1. YPd5Ga2 in I4/mmm: DFT (r2SCAN) nearest-neighbour Pd–Ga distance 2.57 Å, nearest-neighbour Y–Pd distance 2.92 Å
2. LiTlCeBr6 in P-31c, trigonal: r2SCAN+rVV10 nearest-neighbour Li–Br distance 2.74 Å, nearest-neighbour Ce–Br distance 2.79 Å, nearest-neighbour Tl–Br distance 3.22 Å
3. BaGa2PaBr8 in P2/m, monoclinic: r2SCAN+rVV10 nearest-neighbour Pa–Br distance 2.75 Å, nearest-neighbour Ga–Br distance 2.87 Å, nearest-neighbour Ba–Br distance 3.16 Å
4. CmZnPO in R-3m, rhombohedral: DFT (r2SCAN) shortest Cm–O bond length 2.34 Å, nearest-neighbour Zn–P distance 2.39 Å
5. CsMgFe2I8 in P1, triclinic: r2SCAN+U+rVV10 nearest-neighbour Fe–I distance 2.53 Å, nearest-neighbour Mg–I distance 2.81 Å, nearest-neighbour Cs–I distance 4.05 Å
6. Cs3Sn2I4Cl3 in Imm2, orthorhombic: r2SCAN+rVV10 nearest-neighbour Sn–Cl distance 2.78 Å, nearest-neighbour Sn–I distance 3.06 Å, nearest-neighbour Cs–Cl distance 3.58 Å, nearest-neighbour Cs–I distance 3.79 Å
7. La2Co5Zn12 in R-3m: DFT (r2SCAN) Zn–Zn nearest-neighbor distance 2.50 Å, nearest-neighbour Co–Zn distance 2.51 Å, Co–Co nearest-neighbor distance 2.58 Å, nearest-neighbour La–Co distance 3.00 Å
8. C8H9FN6O in P-1, triclinic: r2SCAN+rVV10 nearest-neighbour H–N distance 1.02 Å, nearest-neighbour C–H distance 1.08 Å, nearest-neighbour C–O distance 1.25 Å, nearest-neighbour C–N distance 1.33 Å, nearest-neighbour C–F distance 1.35 Å
9. LaNiPt4 in P6/mmm, hexagonal: DFT (r2SCAN) nearest-neighbour Ni–Pt distance 2.53 Å, Pt–Pt nearest-neighbor distance 2.69 Å, nearest-neighbour La–Ni distance 3.11 Å, nearest-neighbour La–Pt distance 3.11 Å
10. Cs2FeCrS4 in Fddd, orthorhombic: r2SCAN+rVV10 nearest-neighbour Cr–S distance 2.20 Å, nearest-neighbour Fe–S distance 2.25 Å, nearest-neighbour Cs–S distance 3.55 Å
11. Ba4Mn3AmO12 in R-3m, rhombohedral: r2SCAN+U nearest-neighbour Mn–O distance 1.87 Å, nearest-neighbour Am–O distance 2.18 Å, nearest-neighbour Ba–O distance 2.83 Å
12. Dy2OSeF2 in P63/m, hexagonal: DFT (r2SCAN) nearest-neighbour Dy–O distance 2.25 Å, nearest-neighbour Dy–F distance 2.34 Å, nearest-neighbour Dy–Se distance 3.01 Å